First-principles data

NiAs-type MgSe (space group P63/mmc) by HSE06 hybrid DFT → computed least direct gap 3.46 eV, computed band gap with spin-orbit coupling 3.22 eV; vs experimental value: MgSe (zinc blende, F-43m): band gap = 4.05 eV (300 K)
SnIrPa (space group F-43m) by r2SCAN meta-GGA → bulk modulus 148 GPa
GaInAs2 (space group F-43m) by HSE06 hybrid DFT → computed band gap 0.5 eV; vs experimental value: Ga0.5In0.5As (alloy): band gap = 0.8 eV (polycrystal, 100 K, direct, n = 5e16 to 2.5e18 cm-3, photoconductivity)
Cu4TiPo4 (space group P-43m) by r2SCAN meta-GGA → net moment 0.0 μB/atom
TiGa2O5 (space group P21/c), (120) surface plane by r2SCAN meta-GGA → surface energy 1.0 J/m2
LaTh2NbO8 (space group I-42m), (001) surface by r2SCAN meta-GGA → surface energy 1.1 J/m2
Al2BeO4 (space group Fd-3m), (100) surface plane by r2SCAN meta-GGA → ionization energy 6.5 eV
Zr5Mg2NaN4 (space group P-3m1) by r2SCAN meta-GGA → computed band gap 0.0 eV
Zn3CdO4 (space group P21), (100) surface plane by r²SCAN+rVV10 → semilocal ionisation energy 6.00 eV, semilocal electron affinity 5.24 eV
orthorhombic GeS (space group Pnma) by r2SCAN meta-GGA → density 4.02 g/cm³, energy above competing phases 53 meV/atom, cohesive energy 3.67 eV/atom; vs experimental value: density = 4.24 g/cm³ (orthorhombic), cohesive energy = 3.71 eV per atom (heats of formation)
Pd3Y5 (space group P63/mcm), (10-12) surface plane by r2SCAN meta-GGA → surface energy 1.0 J/m2
La2GeSi (space group P21/m), (001) surface by r2SCAN meta-GGA → surface energy 0.7 J/m2
GaNaSiO4 (space group P63) by r2SCAN meta-GGA → energy of formation -2.5 eV/atom
CaY6Nb6O18 (space group R-3) by HSE06 hybrid DFT → computed least direct gap 2.27 eV, computed band gap with spin-orbit coupling 2.21 eV
PtMg2Si (space group P63/mmc) by r2SCAN meta-GGA → energy of formation -0.7 eV/atom
TiAlRbO4 (space group Pna21) by HSE06 hybrid DFT → computed least direct gap 6.15 eV, computed band gap with spin-orbit coupling 6.15 eV
V5O20P3 (space group P4/n) by HSE06 hybrid DFT → volume 13 Å³/atom
Al9Rh3Sc2 (space group C2/c) by r2SCAN meta-GGA → density 4.82 g/cm³, energy above competing phases -65 meV/atom, cohesive energy 4.91 eV/atom, states at Fermi level 0.34 per eV per atom
Na2Si6O13 (space group Aea2) by r2SCAN meta-GGA → density 2.35 g/cm³, energy above competing phases 7 meV/atom, cohesive energy 6.08 eV/atom
PtK2Te2 (space group Immm) by DD-RSH-CAM with spin-orbit coupling → computed excess of the least direct gap over the band gap by DD-RSH-CAM 0.81 eV
Mo3Na3Sb2As (space group P21/m), spin-restricted by r²SCAN+rVV10 → density 5.48 g/cm³, cohesive energy 3.60 eV/atom, states at Fermi level 0.16 per eV per atom
ReMoSrNaO8 (space group I-4) by HSE06 hybrid DFT → computed least direct gap 4.77 eV, density 4.94 g/cm³, energy above competing phases 28 meV/atom
Zn7GeF16 (space group C2) by r2SCAN meta-GGA → volume 12 Å³/atom
Cd2OS (space group I-42d), (103) surface plane by r2SCAN meta-GGA → surface energy 0.7 J/m2
CdHg3Te4 (space group P-43m) by derived from HSE06, and from the study of doping limits (r²SCAN+rVV10, against HSE06's band edges) → span between the two doping limits 1.15 eV
alpha-PbO2-type GeO2 (space group Pbcn) by r2SCAN meta-GGA → mean surface energy of the equilibrium shape 1.41 J/m², share of the equilibrium shape on its main form of face 31 %, flatness of the equilibrium shape 1.16, elongation of the equilibrium shape 1.02, sphericity of the equilibrium shape 0.95, formation energy of a 5 nm particle -1.680 eV per atom
Zn2TiSnN4 (space group Pmn21), (010) surface by the study of adsorption in HSE06+D4 (starting from r²SCAN+rVV10's structures) → adsorption energy of O by HSE06+D4 2.02 eV, adsorption energy of S by HSE06+D4 -0.04 eV, adsorption energy of O less that of S by HSE06+D4 2.06 eV
VLiO3 (space group P21/c), neutral v_O center by r²SCAN+U → change of the net moment by a vacancy 2 μB
WTeO6 (space group P-3m1) by r²SCAN+U → bulk modulus 110 GPa
Cu7K40SbO16Se8 (space group Fmm2) by HSEsol → net moment 0.0 μB/atom
In5Cu3As2Se6 (space group I-43m) by a learned potential, on slabs that it relaxed and DFT didn't → mean surface energy of the equilibrium shape, from slabs that a learned potential relaxed and DFT didn't 0.59 J/m², share of the equilibrium shape on its main form of face, from slabs that a learned potential relaxed and DFT didn't 100 %, flatness of the equilibrium shape, from slabs that a learned potential relaxed and DFT didn't 1, elongation of the equilibrium shape, from slabs that a learned potential relaxed and DFT didn't 1, sphericity of the equilibrium shape, from slabs that a learned potential relaxed and DFT didn't 0.90
Mg2As2O7 (space group C2/c) by r2SCAN meta-GGA → density 3.83 g/cm³, cohesive energy 4.69 eV/atom; vs experimental value: Mg2As2O7 (thortveitite type, C2/m): density = 3.982 g/cm³ (directly measured density)